{"compound": "ZnRhV", "space_group": "No. 129", "method": "r2SCAN meta-GGA", "lattice parameter along the a axis [Å]": 2.973, "lattice parameter c [Å]": 9.086, "mass density [g/cm³]": 9.068, "mean nearest-neighbour (NN) spacing [Å]": 2.564, "average distance from Zn to its 14 nearest neighbors [Å]": 2.779}